{"formula": "clean W(110) surface", "case": "surface W atom (bonded to 10 W, and to 2 O and Mo of the adsorbate; 0.1 Å above the adsorbate-free surface's top heavy atom) beside intact adsorbed MoO2Cl2, adsorbate coverage of 0.88 per nm²", "xc": "RPBE ΔSCF on r2SCAN+rVV10 geometries", "remark": "its lab check passed, but had no case like this; partly dissociated, with a bond stretched by over 18%; at best metastable, as a reacted form is lower", "W 4f7/2 core-level binding energy (CLBE, Fermi-level reference, aligned to one measured peak) [eV]": 31.61, "W 4f7/2 BE shift from the substrate signal [eV]": 0.22}